DFT results

When a Zn atom (bonded to 5 O; 3.44 Å from the defect) at interstitial H (charge +1; as a hydroxyl; nearest metals Zn at 2.3 Å, Ga at 2.4 Å, Zn at 2.4 Å, In at 2.6 Å and Zn at 2.7 Å) in amorphous InGaZnO4 (cooled at 3 K/ps) is calculated with HSE06 on r2SCAN geometries (remark: such values missed their lab check; a learned potential made the glass), the zinc-67 quadrupolar coupling C_Q is 27.2 MHz.